First-principles data

Compound  Space group  Method  Lowest optical phonon at the zone centre (negative if imaginary) [cm⁻¹]
Al₈AgNiPt₂  P2/m, no. 10  MACE-MPA-0 (machine-learned potential)  45.77
Ni₆PdFe₅  Cmmm, no. 65  EAM (force field)  125.0